Calculated properties

formula, symmetry, system, functional, remark, result
hafnium dioxide, "Pca2_1, #29", "point defect P_O, substitutional site 4a, first coordination shell 3 × Hf and 1 × O, average site-to-neighbour distance 2.21 Å", DD-RSH-CAM, this method missed its lab check, transition level above valence band (+3/+1) 3.56 eV; transition level below conduction band (+3/+1) 3.55 eV; transition level above valence band (+1/-1) 3.99 eV; transition level below conduction band (+1/-1) 3.11 eV
4H-carborundum, -, point defect W_i, HSE06 hybrid DFT, "a lower state may be missing; spin-orbit coupling matters here, and is left out; less sure for a partly filled d or f shell; the host's gap may be too narrow; this method missed its lab check", transition level above valence band (+3/+2) 0.59 eV; transition level below conduction band (+3/+2) 2.55 eV; transition level above valence band (+2/+1) 1.20 eV; transition level below conduction band (+2/+1) 1.93 eV; transition level above valence band (+1/0) 1.93 eV; transition level below conduction band (+1/0) 1.21 eV
alpha-quartz silicon dioxide, -, "point defect Vac_Si, total magnetization (μB): 0 for q = 0, 1 for q = -1, metastable minimum for q = 0", HISS, may be a broken-symmetry spin state; one charge is never the lowest (negative U); this method missed its lab check, transition level above valence band (0/-1) 4.04 eV; transition level below conduction band (0/-1) 4.94 eV
2H-tungsten(IV) selenide, -, point defect Na_W, HSE06 hybrid DFT, -, transition level above valence band (0/-1) 0.48 eV; transition level below conduction band (0/-1) 1.04 eV; transition level above valence band (-1/-2) 0.93 eV; transition level below conduction band (-1/-2) 0.59 eV
Rh_Mo in free-standing monolayer 2H-MoS2, -, -, r2SCAN+rVV10, such values missed their lab check, transition level above valence band (0/-1) 1.39 eV; transition level below conduction band (0/-1) 0.38 eV; transition level relative to the vacuum level (0/-1) -4.77 eV
β-gallia, "C2/m, #12", point defect Mn_i, DD-RSH-CAM, a lower state may be missing; less sure for a partly filled d or f shell; the host's gap may be too wide; this method missed its lab check, transition level above valence band (+2/+1) 5.64 eV; transition level below conduction band (+2/+1) 0.11 eV
wurtzite aluminium nitride, "P6_3mc, #186", "point defect C_N, M_tot = 2 μ_B at q = +1, M_tot = 1 μ_B at q = 0", HISS, this method missed its lab check, transition level above valence band (+1/0) 1.14 eV; transition level below conduction band (+1/0) 5.48 eV
beta-trisilicon tetranitride, -, "(C_Si + H_i) complex, total magnetization (μB): 1 for q = 0, 0 for q = -1, metastable minimum for q = -1", DD-r2SCAN, one charge is never the lowest (negative U); it has rearranged away from the named sites, transition level above valence band (0/-1) 4.70 eV; transition level below conduction band (0/-1) 2.25 eV
rutile stannic oxide, -, point defect Ir_Sn, DD-RSH-CAM, "spin-orbit coupling matters here, and is left out; less sure for a partly filled d or f shell; a charge may not be stable; the carriers may be the host's own; the host's gap may be too wide", transition level above valence band (+3/+2) 0.21 eV; transition level below conduction band (+3/+2) 3.93 eV
Fe_Se in free-standing monolayer 2H-MoSe2, -, -, rev-vdW-DF2, such values missed their lab check, transition level above valence band (+1/0) 0.49 eV; transition level below conduction band (+1/0) 1.00 eV; transition level relative to the vacuum level (+1/0) -5.04 eV; transition level above valence band (0/-1) 1.38 eV; transition level below conduction band (0/-1) 0.11 eV; transition level relative to the vacuum level (0/-1) -4.15 eV
indium gallium zinc oxide, "P2/m, #10", "point defect Ir_Ga, ordered cations, spin moment of 0 μB in the +2 charge state and 1 μB in the +1 charge state", HSE06 hybrid DFT, -, transition level above valence band (+2/+1) 1.34 eV; transition level below conduction band (+2/+1) 1.68 eV
alpha-gallium(III) nitride, -, "(Vac_N + H_i) complex, M_tot = 0 μ_B at q = +2, M_tot = 1 μ_B at q = +1", HISS, one charge is never the lowest (negative U); this method missed its lab check, transition level above valence band (+2/+1) 3.02 eV; transition level below conduction band (+2/+1) 1.03 eV
monoclinic zirconium oxide, "P2_1/c, #14", point defect Mn_Zr, DD-RSH-CAM, less sure for a partly filled d or f shell; a charge may not be stable; this method missed its lab check, transition level above valence band (+1/0) 1.63 eV; transition level below conduction band (+1/0) 4.66 eV; transition level above valence band (0/-1) 1.73 eV; transition level below conduction band (0/-1) 4.56 eV
h-boron nitride, -, point defect Pt_i, r2SCAN+rVV10 with HSE06 band edges, "a lower state may be missing; spin-orbit coupling matters here, and is left out; less sure for a partly filled d or f shell; a charge may not be stable; an unsure finite-size correction; the host's gap may be too narrow", transition level above valence band (+2/+1) 0.22 eV; transition level below conduction band (+2/+1) 5.30 eV
B on S's site in free-standing monolayer 1T-HfS2, -, -, r2SCAN+rVV10, one charge is never the lowest in HSE06 (negative U); such values missed their lab check, transition level above valence band (-1/-2) 1.82 eV; transition level below conduction band (-1/-2) -0.19 eV; transition level relative to the vacuum level (-1/-2) -4.89 eV
diamond (carbon), -, "(Si_C + Vac_C) complex, minimum-energy configuration at every charge state", r2SCAN meta-GGA, -, transition level above valence band (0/-1) 1.07 eV; pressure coefficient of the transition level's height above the valence band (0/-1) -1 meV/GPa; pressure coefficient of the transition level's depth below the conduction band (0/-1) 6 meV/GPa